Q: What does optB88-vdW give for ScCu4Sn (F-43m)?
A: The near-Fermi-level density of states (DOS, window half-width ≈ 0.4 eV) is 0.611 states/eV per atom.

Q: What does DFT-r2SCAN give for Zr4C3O (Pm-3m)?
A: The near-Fermi-level density of states (DOS, window half-width ≈ 0.4 eV) is 0.252 states/eV per atom and the ω_max(Γ) of the simulation cell is 525.4 1/cm.

Task: estimate the DFT-r2SCAN result for Pb3Si4Ge (Pm).
Answer: near-Fermi-level density of states (DOS, window half-width ≈ 0.4 eV) 0.207 states/eV per atom, ω_max(Γ) of the simulation cell 438.2 1/cm and enthalpy of mixing ΔH_mix from the Pmm2 end members Pb3Ge5 and Pb3Si5 10.77 meV atom⁻¹

Q: What does r²SCAN-L give for CaLaIrRuSn2 (Pmm2)?
A: The near-Fermi-level density of states (DOS, window half-width ≈ 0.4 eV) is 0.583 states/eV per atom.

Task: estimate the DFT-r2SCAN result for BaPdSi3 (Fmm2).
Answer: near-Fermi-level density of states (DOS, window half-width ≈ 0.4 eV) 0.333 states/eV per atom

Q: What does DFT-r2SCAN give for Ta6C5 (C2/m) (-2% biaxial strain in the (001) plane)?
A: The near-Fermi-level density of states (DOS, window half-width ≈ 0.4 eV) is 0.301 states/eV per atom, the strain energy per atom is 16.60 meV atom⁻¹ and the mean in-plane normal stress in the tension-positive convention is -11.43 GPa.

Task: estimate the DFT-r2SCAN result for Sc3Bi2Te (C2/m).
Answer: near-Fermi-level density of states (DOS, window half-width ≈ 0.4 eV) 0.496 states/eV per atom and ω_max(Γ) of the simulation cell 213.0 1/cm

Q: What does DFT-PBEsol give for MgYScPt2 (F222)?
A: The near-Fermi-level density of states (DOS, window half-width ≈ 0.4 eV) is 0.670 states/eV per atom and the ω_max(Γ) of the simulation cell is 357.4 1/cm.